Calculated properties

Q: What does r²SCAN give for InGaZnO4 (R3m) with Sn on 6.25% of the In sites (7.7×10²⁰ cm⁻³) (crystal with Ga and Zn in separate layers, periodic array of neutral dopants, at the undoped r2SCAN lattice, no spin-orbit coupling) (remark: not checked against measurements)?
A: The Fermi level above the conduction band edge is 0.993 eV.

Task: estimate the HSE06 result for a Si atom (bonded to 3 Si at 2.34 to 2.36 Å and 1 Ge at 2.40 Å; 2.0 Å into the Si0.5Ge0.5 from the interface) in a stack of SiO2/strained-Si0.5Ge0.5(001) (in-plane lattice constant of Si) (remark: one small model of the interface; the alloy is an ordered stand-in).
Answer: intrinsic-atomic-orbital (IAO) charge of Si (ground state) -0.12 e

Task: estimate the rev-vdW-DF2 result for substitutional Zn on the Sn site in a freestanding puckered SnS monolayer (remark: such values missed their lab check).
Answer: transition level above valence band (0/-2) 1.78 eV, transition level below conduction band (0/-2) -0.28 eV and transition level relative to the vacuum level (0/-2) -3.01 eV

Q: What does r2SCAN+rVV10 give for bis(ethylcyclopentadienyl)ruthenium adsorbed on a full inhibitor layer of pivalic acid (bound by tBuCOOH + OH* → C5H9O2* + H2O; 2.8 per nm²), less one molecule per cell, on a-SiO2 with an OH site density of 4.1 sites/nm² (1.45 nm² supercell) (remark: not checked against measurements; one patch of a glass that a learned potential made; the slab has a lower form)?
A: The molecular adsorption energy (negative if bound) is -0.95 eV.

Task: estimate the DD-r2SCAN result for interstitial Ir in 4H-SiC (space group P63mc) (in its lowest form at each charge) (remark: not checked against measurements).
Answer: transition level above valence band (+1/0) 1.90 eV, pressure coefficient of the transition level's height above the valence band (+1/0) 2 meV/GPa and pressure coefficient of the transition level's depth below the conduction band (+1/0) 1 meV/GPa

Q: What does scalar-relativistic r2SCAN give for an isolated pair of neutral Y and Nb atoms (lowest electronic state found, spin-unrestricted)?
A: The net number of unpaired spins (0.4 Å apart) is 2, the net number of unpaired spins (0.45 Å apart) is 0.00, the net number of unpaired spins (0.5 Å apart) is 0.00, the net number of unpaired spins (0.6 Å apart) is 0.00, the net number of unpaired spins (0.7 Å apart) is 0.00 and the net number of unpaired spins (0.8 Å apart) is 0.00.

Task: estimate the DD-PBE0 result for substitutional F on the O site in amorphous In-Ga-O (In:Ga = 1:2) (site: O, original coordination: 3 Ga (1.86, 1.87, 2.06 Å), Fermi level: CBM, reference states: ½F2 and ½O2) (remark: a learned potential made the glass; not checked against measurements; one site in one model; includes a lasting rearrangement of the glass).
Answer: formation energy (charge -1) 0.81 eV

Task: estimate the r2SCAN with HSE06 band edges result for interstitial Ru in YAl3N4 (space group Cm) (an ordered alloy) (remark: a lower state may be missing; less sure for a partly filled d or f shell; the host's gap may be too narrow).
Answer: transition level above valence band (0/-1) 2.58 eV, transition level below conduction band (0/-1) 1.13 eV, transition level above valence band (-1/-2) 2.87 eV and transition level below conduction band (-1/-2) 0.84 eV